First-principles data

DFT-r2SCAN predicts that BaScV2O8 (P-3m1) has a Ba 5p PDOS per atom integrated over occupied states of 5.9, a band center ε_5p − E$_F$ of occupied Ba states of -10.10 eV, a Sc 3d PDOS per atom integrated over occupied states of 1.1, a band center ε_3d − E$_F$ of occupied Sc states of -2.70 eV, a V 3d PDOS per atom integrated over occupied states of 2.9 and a band center ε_3d − E$_F$ of occupied V states of -2.84 eV.
r2SCAN+rVV10 predicts that rhombohedral Cs$_4$La$_3$CeS$_8$ (R$\bar{3}$m, rhombohedral) has a Cs 5p PDOS per atom integrated over occupied states of 6.0, a Cs 5p-band center vs. VBM (occupied states) of -9.54 eV, a La 5d PDOS per atom integrated over occupied states of 1.7, a La 4f PDOS per atom integrated over occupied states of 0.2, a La 4f-band center vs. VBM (occupied states) of -2.42 eV and a Ce 5d PDOS per atom integrated over occupied states of 1.7.
DFT-r2SCAN gives tetragonal Zr$_5$Zn$_4$Si$_4$ (I4/m, tetragonal) a Zr 4d PDOS per atom integrated over occupied states of 3.3, a band center ε_4d − E$_F$ of occupied Zr states of -2.05 eV, a Zn 3d PDOS per atom integrated over occupied states of 9.9, a band center ε_3d − E$_F$ of occupied Zn states of -7.96 eV, a Si 3p PDOS per atom integrated over occupied states of 3.3 and a band center ε_3p − E$_F$ of occupied Si states of -3.36 eV.
r2SCAN+U gives FeU3(PO4)6 (R3) a Fe 3d PDOS per atom integrated over occupied states of 5.5, a Fe 3d-band center vs. VBM (occupied states) of -5.71 eV, a U 6d PDOS per atom integrated over occupied states of 1.6, a U 6d-band center vs. VBM (occupied states) of -4.36 eV, a U 5f PDOS per atom integrated over occupied states of 2.4 and a U 5f-band center vs. VBM (occupied states) of -1.53 eV.
r2SCAN+rVV10 gives Cs3In2Bi3 (Cmcm) a Cs 5p PDOS per atom integrated over occupied states of 5.9, a band center ε_5p − E$_F$ of occupied Cs states of -9.88 eV, an In 5s PDOS per atom integrated over occupied states of 1.3, a band center ε_5s − E$_F$ of occupied In states of -5.45 eV, an In 5p PDOS per atom integrated over occupied states of 1.9 and a Bi 6s PDOS per atom integrated over occupied states of 1.7.
r2SCAN+rVV10 gives monoclinic AgAl$_5$Po$_8$ (C2, monoclinic) an Ag 4d PDOS per atom integrated over occupied states of 9.9, an Ag 4d-band center vs. VBM (occupied states) of -3.80 eV, an Al 3p PDOS per atom integrated over occupied states of 1.8, an Al 3p-band center vs. VBM (occupied states) of -4.43 eV, a Po 6p PDOS per atom integrated over occupied states of 4.3 and a Po 6p-band center vs. VBM (occupied states) of -2.66 eV.
DFT-r2SCAN predicts that orthorhombic SrAgZn (Imm2, orthorhombic) has an Ag 4d PDOS per atom integrated over occupied states of 9.9, a band center ε_4d − E$_F$ of occupied Ag states of -5.06 eV, a Zn 3d PDOS per atom integrated over occupied states of 10 and a band center ε_3d − E$_F$ of occupied Zn states of -7.42 eV.
DFT-r2SCAN predicts that monoclinic Ca$_2$Cu$_7$Al$_3$ (P2/m, monoclinic) has a Cu 3d PDOS per atom integrated over occupied states of 9.8, a band center ε_3d − E$_F$ of occupied Cu states of -3.25 eV, an Al 3p PDOS per atom integrated over occupied states of 2.9 and a band center ε_3p − E$_F$ of occupied Al states of -3.04 eV.
r2SCAN+rVV10 predicts that Cs2Sc2PaTe6 (C2/m) has a Te 5s PDOS per atom integrated over occupied states of 1.7, a Te 5s-band center vs. VBM (occupied states) of -11.05 eV, a Te 5p PDOS per atom integrated over occupied states of 4.7 and a Te 5p-band center vs. VBM (occupied states) of -2.56 eV.
DFT-r2SCAN predicts that rhombohedral Mg$_2$Au$_4$ZnSn (R$\bar{3}$m, rhombohedral) has a Sn 5p PDOS per atom integrated over occupied states of 3.4 and a band center ε_5p − E$_F$ of occupied Sn states of -3.80 eV.
DFT-r2SCAN predicts that monoclinic CoPt$_2$ (Cm, monoclinic) has a Co 3d PDOS per atom integrated over occupied states of 7.6, a band center ε_3d − E$_F$ of occupied Co states of -2.95 eV, a Pt 5d PDOS per atom integrated over occupied states of 9.0 and a band center ε_5d − E$_F$ of occupied Pt states of -3.74 eV.
DFT-r2SCAN predicts that shandite-type Ni$_3$Pb$_2$Se$_2$ (R$\bar{3}$m, rhombohedral) has a Ni 3d PDOS per atom integrated over occupied states of 8.9, a band center ε_3d − E$_F$ of occupied Ni states of -1.67 eV, a Pb 6s PDOS per atom integrated over occupied states of 1.9, a band center ε_6s − E$_F$ of occupied Pb states of -8.54 eV, a Pb 6p PDOS per atom integrated over occupied states of 2.2 and a band center ε_6p − E$_F$ of occupied Pb states of -3.43 eV.
r2SCAN+rVV10 predicts that orthorhombic Cs$_2$BiBr$_5$ (Pnma, orthorhombic) has a Cs 5p PDOS per atom integrated over occupied states of 6.0, a Cs 5p-band center vs. VBM (occupied states) of -6.43 eV, a Bi 6s PDOS per atom integrated over occupied states of 2.0, a Bi 6s-band center vs. VBM (occupied states) of -9.35 eV, a Bi 6p PDOS per atom integrated over occupied states of 2.0 and a Br 4p PDOS per atom integrated over occupied states of 5.5.
DFT-r2SCAN gives RbPbPO4 (P21/m) a Rb 4p PDOS per atom integrated over occupied states of 6.0, a Rb 4p-band center vs. VBM (occupied states) of -8.79 eV, a Pb 6s PDOS per atom integrated over occupied states of 1.8, a Pb 6s-band center vs. VBM (occupied states) of -5.17 eV, a Pb 6p PDOS per atom integrated over occupied states of 1.0 and a Pb 6p-band center vs. VBM (occupied states) of -2.84 eV.
r2SCAN+rVV10 predicts that monoclinic FeNbTe$_3$ (P2$_1$/m, monoclinic) has a Fe 3d PDOS per atom integrated over occupied states of 6.6, a Fe 3d-band center vs. VBM (occupied states) of -3.11 eV, a Nb 4d PDOS per atom integrated over occupied states of 4.3, a Nb 4d-band center vs. VBM (occupied states) of -2.58 eV, a Te 5s PDOS per atom integrated over occupied states of 1.8 and a Te 5s-band center vs. VBM (occupied states) of -11.40 eV.
r2SCAN+rVV10 gives monoclinic BaSn$_5$Te$_6$ (C2/m, monoclinic) a Ba 5p PDOS per atom integrated over occupied states of 6.0, a Ba 5p-band center vs. VBM (occupied states) of -13.74 eV, a Sn 5s PDOS per atom integrated over occupied states of 1.9, a Sn 5s-band center vs. VBM (occupied states) of -6.21 eV, a Sn 5p PDOS per atom integrated over occupied states of 1.9 and a Te 5s PDOS per atom integrated over occupied states of 1.8.
DFT-r2SCAN gives monoclinic CoTi$_4$Se$_8$ (C2/m, monoclinic) a Co 3d PDOS per atom integrated over occupied states of 7.7, a band center ε_3d − E$_F$ of occupied Co states of -2.11 eV, a Ti 3d PDOS per atom integrated over occupied states of 2.7, a band center ε_3d − E$_F$ of occupied Ti states of -3.06 eV, a Se 4p PDOS per atom integrated over occupied states of 4.5 and a band center ε_4p − E$_F$ of occupied Se states of -3.54 eV.
DFT-r2SCAN predicts that tetragonal In$_2$Ga$_9$Sn (P4/mmm, tetragonal) has a Ga 4p PDOS per atom integrated over occupied states of 1.7, a band center ε_4p − E$_F$ of occupied Ga states of -4.17 eV, a Sn 5s PDOS per atom integrated over occupied states of 1.4, a band center ε_5s − E$_F$ of occupied Sn states of -6.49 eV, a Sn 5p PDOS per atom integrated over occupied states of 2.2 and a band center ε_5p − E$_F$ of occupied Sn states of -3.92 eV.
DFT-r2SCAN gives cubic YRuRhSn (F$\bar{4}$3m, cubic) an Y 4d PDOS per atom integrated over occupied states of 2.2, a band center ε_4d − E$_F$ of occupied Y states of -2.99 eV, a Ru 4d PDOS per atom integrated over occupied states of 7.6, a band center ε_4d − E$_F$ of occupied Ru states of -2.07 eV, a Rh 4d PDOS per atom integrated over occupied states of 8.4 and a band center ε_4d − E$_F$ of occupied Rh states of -2.82 eV.
r2SCAN+rVV10 gives monoclinic K$_5$EuTaP$_4$ (Cc, monoclinic) a P 3p PDOS per atom integrated over occupied states of 4.3 and a P 3p-band center vs. VBM (occupied states) of -2.31 eV.
DFT-r2SCAN predicts that tetragonal Tb$_5$Au$_2$Bi (I4/mcm, tetragonal) has a Tb 5d PDOS per atom integrated over occupied states of 2.1, a band center ε_5d − E$_F$ of occupied Tb states of -1.84 eV, an Au 5d PDOS per atom integrated over occupied states of 9.5, a band center ε_5d − E$_F$ of occupied Au states of -5.17 eV, a Bi 6s PDOS per atom integrated over occupied states of 1.6 and a band center ε_6s − E$_F$ of occupied Bi states of -11.30 eV.
DFT-r2SCAN predicts that orthorhombic Y$_3$Pt$_5$ (Cmcm, orthorhombic) has an Y 4d PDOS per atom integrated over occupied states of 2.0, a band center ε_4d − E$_F$ of occupied Y states of -3.10 eV, a Pt 5d PDOS per atom integrated over occupied states of 9.0 and a band center ε_5d − E$_F$ of occupied Pt states of -3.24 eV.
DFT-r2SCAN gives triclinic Na$_4$Cr$_3$UO$_{14}$ (P$\bar{1}$, triclinic) a Cr 3d PDOS per atom integrated over occupied states of 3.9, a Cr 3d-band center vs. VBM (occupied states) of -3.57 eV, a U 6d PDOS per atom integrated over occupied states of 1.6, a U 6d-band center vs. VBM (occupied states) of -3.41 eV, a U 5f PDOS per atom integrated over occupied states of 2.6 and a U 5f-band center vs. VBM (occupied states) of -1.82 eV.
DFT-r2SCAN gives Ta2Nb2Pd (Fmmm) a Ta 5d PDOS per atom integrated over occupied states of 4.0, a band center ε_5d − E$_F$ of occupied Ta states of -1.76 eV, a Nb 4d PDOS per atom integrated over occupied states of 4.2, a band center ε_4d − E$_F$ of occupied Nb states of -1.92 eV, a Pd 4d PDOS per atom integrated over occupied states of 9.2 and a band center ε_4d − E$_F$ of occupied Pd states of -3.44 eV.
r2SCAN+rVV10 predicts that LaMgInSe3 (Cmcm) has a La 5d PDOS per atom integrated over occupied states of 1.8, a La 4f PDOS per atom integrated over occupied states of 0.2, a La 4f-band center vs. VBM (occupied states) of -1.46 eV, an In 5s PDOS per atom integrated over occupied states of 1.9, an In 5s-band center vs. VBM (occupied states) of -2.98 eV and an In 5p PDOS per atom integrated over occupied states of 0.9.
DFT-r2SCAN predicts that trigonal Zr$_6$C$_5$ (P3$_1$12, trigonal) has a Zr 4d PDOS per atom integrated over occupied states of 2.8, a C 2p PDOS per atom integrated over occupied states of 3.3 and a band center ε_2p − E$_F$ of occupied C states of -2.84 eV.
DFT-r2SCAN gives tetragonal LaZrSn (I4/mmm, tetragonal) a Sn 5s PDOS per atom integrated over occupied states of 1.3, a band center ε_5s − E$_F$ of occupied Sn states of -7.28 eV, a Sn 5p PDOS per atom integrated over occupied states of 3.1 and a band center ε_5p − E$_F$ of occupied Sn states of -1.92 eV.
DFT-r2SCAN predicts that Fe3Ni12Ge (P4/mmm) has a Ge 4p PDOS per atom integrated over occupied states of 3.2 and a band center ε_4p − E$_F$ of occupied Ge states of -5.03 eV.
r2SCAN+rVV10 predicts that C13H11ClN2OPt (P-1) has a N 2p PDOS per atom integrated over occupied states of 3.3, a N 2p-band center vs. VBM (occupied states) of -6.36 eV, a H 1s PDOS per atom integrated over occupied states of 0.7, a H 1s-band center vs. VBM (occupied states) of -6.21 eV, a Pt 5d PDOS per atom integrated over occupied states of 8.3 and a Pt 5d-band center vs. VBM (occupied states) of -2.42 eV.
r2SCAN+U gives sillenite Bi$_{25}$FeO$_{40}$ (P23, cubic) a Bi 6s PDOS per atom integrated over occupied states of 1.7, a Bi 6s-band center vs. VBM (occupied states) of -8.33 eV, a Bi 6p PDOS per atom integrated over occupied states of 1.4, a Bi 6p-band center vs. VBM (occupied states) of -3.52 eV, a Fe 3d PDOS per atom integrated over occupied states of 5.7 and a Fe 3d-band center vs. VBM (occupied states) of -4.75 eV.
DFT-r2SCAN predicts that hexagonal CeHTe (P$\bar{6}$m2, hexagonal) has a Ce 5d PDOS per atom integrated over occupied states of 2.0, a Ce 4f PDOS per atom integrated over occupied states of 1.2, a Ce 4f-band center vs. VBM (occupied states) of -0.29 eV, a H 1s PDOS per atom integrated over occupied states of 1.2, a H 1s-band center vs. VBM (occupied states) of -3.43 eV and a Te 5s PDOS per atom integrated over occupied states of 1.6.
DFT-r2SCAN gives Pt3Al5Si (C2/c) a Pt 5d PDOS per atom integrated over occupied states of 9.0, a band center ε_5d − E$_F$ of occupied Pt states of -4.56 eV, an Al 3p PDOS per atom integrated over occupied states of 2.0, a band center ε_3p − E$_F$ of occupied Al states of -4.01 eV, a Si 3p PDOS per atom integrated over occupied states of 2.7 and a band center ε_3p − E$_F$ of occupied Si states of -3.97 eV.